Computed values

LDA predicts that Co1 Mn1 in P-6m2 (remark: doubtful: it includes the strain energy of another functional's geometry) has a heat of formation of -0.04 eV per atom.
PW91 predicts that the (001) surface of Co in Fm-3m (7.0 Å film) has a net magnetization of 1.74 μ_B/atom.
PBEsol+D3(BJ) gives an atomically thin sheet of ordered In0.5Ga0.5Se in P-3m1 (1-layer-thick film) a calculated min. direct gap of 1.590 eV.
PBE gives a slab cut parallel to the (101) plane of Ni2 S2 Tl1 (ca. 7 Å thick, outermost sulfur exchanged for selenium) a near-Fermi-level density of states (DOS, window half-width ≈ 0.2 eV) of 0.980 states/eV per atom.
HSE06 predicts that Br2 P1 Pb2 Rb1 in P-6m2 has a calculated widest gap in the density of states around EF of 0.681 eV and a calculated E_gap (HOMO-LUMO) of 0.681 eV.
PET-OMat-S+D3(BJ) (machine-learned potential) gives Ag3 Cl1 S3 Te1 in R3m a B0 of 41 GPa.
r2SCAN gives an atomically thin sheet of titanium(IV) selenide (TiSe2) a work function of 5.43 eV.
r2SCAN predicts that a C1 S1 Tl2 V1(11-20) slab in P-6m2 (slab thickness = 6.9 Å) has a largest local spin magnetic moment μ_spin of 1.023 μ_B.
PBEsol predicts that a Si-for-Ga substitution (site 1 of 3) in ordered In0.5Ga1.5O3 in Cm (11.1% Si substitution) has a unit-cell parameter a of 11.57 Å, a unit cell dimension b of 3.131 Å, a c-axis lattice parameter of 6.726 Å, a doped-site bond distance d_avg, averaged over the 6 nearest neighbours of 1.838 Å and a volume change per atom of -0.982 %.
PET-OMat-S (machine-learned potential) gives a Cr1 Cs1 S2(11-20) slab in R-3m (slab thickness = 7.3 Å) a specific surface energy of 0.23 J m⁻².
PBE gives a (001) slab of titanium orthosilicate (TiSiO4) in P2_1 (slab thickness = 4.8 Å) a valence band maximum below the vacuum level of 6.26 eV.
MACE-MPA-0+D3(BJ) (machine-learned potential) predicts that Al1 Bi1 Li1 O6 Ta1 in P4mm has a volume of 11.9 Å3/atom.
PBEsol predicts that Sr5CdO6 in Pmmm has a heat of formation of -2.53 eV per atom.
PBE predicts that a neutral Se antisite on the In site in α-copper indium selenide (cell size N_atoms = 32) (remark: doubtful: the moment doesn't fit the electron count, so bands are partly filled on this k-mesh) has a total magnetic moment per cell of 0.774 μ_B and a largest local spin magnetic moment μ_spin of 0.107 μ_B.
GLLB-SC predicts that Cd3WN4 in Pmn21 has an electron effective mass m* of 0.68 m0.
LDA predicts that the (311) surface of Ni in Fm-3m (9.5 Å film) (remark: doubtful: it includes the strain energy of another functional's geometry) has a specific surface energy of 2.90 J m⁻². When Ni (Fm-3m) is measured, the mean surface energy is 2.28 J/m².
PBEsol predicts that a S2 Ti1 V1(010) slab in Pmc2_1 (slab thickness = 5.8 Å) has a work function of 3.02 eV.
PBEsol predicts that a B27 titanium monosilicide(100) slab (slab thickness = 16.3 Å) has a near-Fermi-level density of states (DOS, window half-width ≈ 0.2 eV) of 0.524 states/eV per atom.
r2SCAN gives ThMn12-type Be12Ti a near-Fermi-level density of states (DOS, window half-width ≈ 0.4 eV) of 0.205 states/eV per atom.
LDA gives a N-for-O substitution in Al1 C2 Li1 O6 in R-3 (1 out of 24) a total magnetic moment per cell of 1 μ_B and a largest local spin magnetic moment μ_spin of 0.530 μ_B.
revTPSS predicts that Co6 Ir1 in R-3 has a near-Fermi-level density of states (DOS, window half-width ≈ 0.4 eV) of 1.205 states/eV per atom, a spin polarization P close to the Fermi level of -44.05 % and a largest local spin magnetic moment μ_spin of 1.677 μ_B.
HSE06@PBE gives Se1 Te2 Zn3 in P3m1 a calculated min. direct gap of 1.413 eV.
MACE-MPA-0 (machine-learned potential) gives Ga2 In1 O6 Sc1 in R3 a C44 of 69.89 GPa, a νH of 0.319, a longitudinal sound speed in the polycrystalline material of 6.845 km s⁻¹, a transverse wave speed cT in a polycrystalline solid of 3.531 km s⁻¹ and a Debye temperature derived from elastic moduli of 525.1 K.
PET-OMat-S (machine-learned potential) predicts that ordered PbTe0.5S0.5 in P4/mmm has a heat of formation of -0.41 eV per atom.
r²SCAN+rVV10 gives a Si-for-Al substitution (site 2 of 3) in Al3 As7 Ga4 in R3m (1 out of 9) (remark: doubtful: it includes the strain energy of another functional's geometry) a substitution energy of 2.16 eV.
r2SCAN predicts that an Au1 Cu1 Sb2(10-10) slab in P-3m1 (slab thickness = 3.7 Å) has a work function of 4.08 eV.
optB88-vdW predicts that S4 Ta1 W1 in P-6m2 (remark: doubtful: it includes the strain energy of another functional's geometry) has a heat of formation of -1.09 eV per atom.
r2SCAN predicts that a Mo1 Nb1 W2(010) slab in Cmm2 (slab thickness = 4.5 Å) has a calculated energy gap of 0.00 eV.
r2SCAN gives a Cd1 Hg2 Te3(010) slab in Imm2 (slab thickness = 13.8 Å) an electron affinity (EA) of 4.34 eV.
BLYP gives C substituting for N (site 2 of 8) in GeSi2N4 in Pm (12.5% C) (remark: doubtful) a total magnetic moment per cell of 0.111 μ_B and a largest local spin magnetic moment μ_spin of 0.052 μ_B.
PBE predicts that a B20 PtAl(001) slab in P2_13 (slab thickness = 4.9 Å) has a specific surface energy of 1.36 J m⁻².
optB86b-vdW gives a hexagonal germanium(IV) oxide(0001) slab (slab thickness = 9.6 Å) a calculated energy gap of 3.26 eV. When bulk GeO2 (hexagonal, quartz type, P3121) is measured, the band gap is 6.6 eV.